wurtzite GaN [P63mc], Pd on Ga's site, neutral, 3 unpaired electrons | r2SCAN + T-matrix (remark: not checked against measurements; leaves out scattering by the defect's spin or reorientation) | lowest resonant phonon-scattering frequency (sharp or broad, from the scattering phase shifts) 3.2 THz